compound & space group & method & remark & maximum zone-center phonon frequency (no LO-TO splitting) [cm⁻¹] \\
\hline
TiNb$_2$Mn$_3$ & P4/mmm & DFT (r2SCAN) & without LO-TO splitting & 310 \\